C15b ZrCu₅(111) slab by r²SCAN (remark: on the second side of (111), nearest to Cu) => DFT-r2SCAN energy of side-by-side CH₄ dissociation products -0.43 eV
arsenolite (As₄O₆), substitutional F impurity at the O site (F_O) by r²SCAN+rVV10, against HSE06's band edges => dopant donor level below the CBM 2.31 eV, acceptor level above the VBM 3.09 eV, deepest defect transition level, from the nearer of the VBM and CBM 2.31 eV
monoclinic Ni₄Ir₂Pt₄Cu₁₈Ga₄C (space group P2/m, No. 10), spin polarization neglected by r²SCAN+rVV10 => atomic volume 12.1 Å^3/atom
triclinic Ba₂FeS₄ (space group P-1, No. 2), neutral missing S atom (V_S) by r²SCAN+rVV10 => vacancy-induced change in total magnetic moment 0.00 μB
tetragonal Zn₂PdO₃(100) slab (space group P4₂/mmc, No. 131) by r²SCAN (remark: may be polar) => E_surf 1.37 J/m^2
tetragonal In₂WO₄ (space group I4/mmm, No. 139) by r²SCAN => E_form -1.57 eV per atom
tetragonal SrAc₂O₄ (space group I-42d, No. 122) by r²SCAN => atomic volume 16.7 Å^3/atom
orthorhombic PtSi (space group Pnma) by r²SCAN => incompressibility 188 GPa
BeSi4O9 (space group Cc) by HSE06 => theoretical direct band gap 7.62 eV, mass density 2.31 g/cm³, formation energy with respect to competing phases 32 meV atom⁻¹
rhombohedral La₂Cr₂Co₁₂Si₃ (space group R-3m, No. 166) by r²SCAN => E_form -0.10 eV per atom
cubic SrLa₂O₄(100) slab (space group Fd-3m, No. 227) by r²SCAN => E_surf 0.83 J/m^2
tetragonal V₃WRe₅Al (space group I4/mmm, No. 139) by LDA => mass density 15.68 g/cm³, formation energy with respect to competing phases 26 meV atom⁻¹, electronic DOS g(E_F) 0.45 per eV per atom
tetragonal K₂Ti₂Si₂O (space group I4/mmm, No. 139) by r²SCAN => E_form -0.88 eV per atom
orthorhombic W₂AlB₂ (space group Pmmn, No. 59) by r²SCAN => atomic volume 11.1 Å^3/atom
orthorhombic BaTe₂O₇ (space group P2₁2₁2₁, No. 19) by r²SCAN => atomic volume 15.7 Å^3/atom
Ba24HgHf5O34(O2) (space group P1) by r²SCAN0 => mass density 6.81 g/cm³, formation energy with respect to competing phases 87 meV atom⁻¹
tetragonal Ba₂IF₃ (space group P4/nmm, No. 129) by r²SCAN => incompressibility 25 GPa
cubic Nb₃Ru₄Al₈ (space group Fm-3m, No. 225) by r²SCAN => G-modulus 96 GPa, Young's modulus of elasticity 244 GPa
triclinic PbWTe₃ (space group P-1, No. 2) by LDA => atomic volume 27.6 Å^3/atom
InAlAs2 (space group Pna21) by an optimally tuned hybrid (PBE-based) => tuned percentage of short-range HF exchange 26.3 %, quadratic spread of the Wannier function used to tune the functional 3.50 Å²
CsNaBiS2 (space group Pc) by HSE06 => theoretical direct band gap 2.36 eV
monoclinic Cs₂Cu₄ScReTe₄Se₄(001) slab (space group C2, No. 5) by r²SCAN => E_surf 0.16 J/m^2
orthorhombic WRu₂Ir (space group Cmcm, No. 63) by r²SCAN => mass density 16.96 g/cm³, formation energy with respect to competing phases -16 meV atom⁻¹, cohesion energy 7.16 eV per atom, electronic DOS g(E_F) 0.65 per eV per atom
chalcopyrite MnSnAs₂ by r²SCAN => maximum on-site magnetic moment 4.12 μB, spontaneous magnetization 0.00 T, energy of the lowest non-ferromagnetic order relative to the ferromagnetic state -96 meV per magnetic atom